Simulation summary

crystal  symmetry  theory  result
Ba1 S6 Y4  Cmcm, orthorhombic  DFT-r2SCAN  bare plasma frequency ωpl 2.65 eV; rms Fermi velocity ⟨v_F²⟩^(1/2) 4.57 ×10⁵ m/s; bulk resistivity × electron mean free path 34.0 ×10⁻¹⁶ Ω m²; minimum plasma frequency 0.87 eV; ωp,max 3.27 eV; product of resistivity and electron mean free path along the most favourable axis 23.7 ×10⁻¹⁶ Ω m²
Ag2 Al7 Zr3  R-3m, rhombohedral  DFT-r2SCAN  real part of the dielectric function at 633 nm 5.9; dielectric loss factor ε″ at 633 nm wavelength 23